compound  system  theory  remark  spacing between cation layers 1 and 2 (counted from the polarization's positive face) [Å]  spacing between cation layers 2 and 3 (counted from the polarization's positive face) [Å]  spacing between cation layers 3 and 4 (counted from the polarization's positive face) [Å]
a free-standing (011) film of 4 cation layers cut from polar orthorhombic (Pca21) ZrO2  polar axis c, bare, faces named by its polarization as cut  r2SCAN+rVV10  not checked against measurements; the film left that phase as it relaxed, and what it became depends on the search  1.079  2.644  1.078